Calculations on the (100) surface of Al(SO4)(OH) (C2/c) with r2SCAN yield a surface energy of 0.46 J/m2. With r2SCAN, we obtain for a (100) slab of orthorhombic Ca5Sn2As6 (calcium tin arsenide) (#55) a surface energy of 0.51 J/m2. Calculations on a (21-31) slab of hexagonal NbSi2 with LDA yield a surface energy of 2.44 J/m2. Calculations on a (110) slab of cubic ordered GaSb0.75As0.25 (#215) with r²SCAN+rVV10 yield a surface energy of 0.69 J/m2. Calculations on a (011) slab of triclinic Cu2ZrCl6 (copper zirconium chloride) (#1) with r²SCAN+D4 (remark: perhaps lowered by a distortion) yield a surface energy of 0.14 J/m2. With r2SCAN, we obtain for a (11-20) slab of rhombohedral Sn4GeTe4Se (#160) a surface energy of 0.27 J/m2. With r2SCAN, we obtain for a (130) slab of tetragonal Ca4ZnO5 (calcium zinc oxide) (#79) a surface energy of 0.73 J/m2. Calculations on the (201) surface of CaTa2O6 (Pnma) with r2SCAN yield a surface energy of 1.00 J/m2. Calculations on a (201) slab of orthorhombic La3VO6 (lanthanum vanadium oxide) (#36) with r²SCAN+U yield a surface energy of 0.95 J/m2. Calculations on a (01-1) slab of triclinic FeGeSi30 (#1) (no spin) with r2SCAN (remark: may be polar) yield a surface energy of 1.46 J/m2. Calculations on the (10-10) surface of Tb3Pt2In3 (P-62m) with r2SCAN yield a surface energy of 1.19 J/m2. With r2SCAN, we obtain for a (001) slab of tetragonal intermetallic Pd4Cu (#139) a surface energy of 1.74 J/m2. Calculations on a (111) slab of orthorhombic Mg4Hg11NiS16 (magnesium mercury nickel sulfide) (#42) with r²SCAN+rVV10 yield a surface energy of 0.47 J/m2. With r2SCAN, we obtain for a (211) slab of cubic YSn3 a surface energy of 0.53 J/m2. With r2SCAN, we obtain for a (201) slab of orthorhombic Ti3VC4 (titanium vanadium carbide) (#65) a surface energy of 1.56 J/m2. With LDA, we obtain for the (0001) surface of Hf6C (P-31m) a surface energy of 2.08 J/m2. Calculations on a (100) slab of tetragonal TiVC (titanium vanadium carbide) (#122) with PBEsol yield a surface energy of 2.94 J/m2. Calculations on a (001) slab of orthorhombic Ti2AlSi3 (titanium aluminum silicide) (#38) with r2SCAN yield a surface energy of 1.64 J/m2. With r2SCAN, we obtain for a (11-23) slab of MgZn2-type ZrOs2 a surface energy of 2.90 J/m2. With r²SCAN+U, we obtain for a (211) slab of double perovskite Sr2CrTaO6 a surface energy of 1.75 J/m2. With r2SCAN, we obtain for a (101) slab of monoclinic CoAu2O5 (cobalt gold oxide) (#5) a surface energy of 0.21 J/m2. Calculations on a (210) slab of tetragonal Ta4MoAs4 (tantalum molybdenum arsenide) (#87) with r2SCAN yield a surface energy of 1.33 J/m2. With r2SCAN, we obtain for a (111) slab of orthorhombic NaCN2H (#57) a surface energy of 0.28 J/m2. Calculations on the (112) surface of Ta5W3 (P4/mmm) with r²SCAN+rVV10 yield a surface energy of 3.49 J/m2. With r2SCAN, we obtain for a (10-10) slab of hexagonal ScPd6Si4 (scandium palladium silicide) (#187) a surface energy of 1.45 J/m2. With r2SCAN, we obtain for a (20-1) slab of monoclinic Ba4MgSn11O16 (barium magnesium tin oxide) (#6) a surface energy of 0.44 J/m2. Calculations on the (11-22) surface of Ba3CoN3 (P63/m) with r2SCAN yield a surface energy of 0.57 J/m2. With r2SCAN, we obtain for a (001) slab of tetragonal ScZr2Sb (scandium zirconium antimonide) (#131) a surface energy of 1.34 J/m2. Calculations on a (0001) slab of hexagonal intermetallic SrCu (#194) with r²SCAN+rVV10 yield a surface energy of 0.39 J/m2. With r²SCAN+rVV10, we obtain for a (112) slab of tetragonal SrCu2Sb2 (strontium copper antimonide) (#129) a surface energy of 0.73 J/m2. Calculations on the (001) surface of Ta6Mo5Fe (Immm) with r2SCAN yield a surface energy of 2.83 J/m2. Calculations on the (010) surface of La3B2N5 (P21/c) with r2SCAN yield a surface energy of 1.08 J/m2.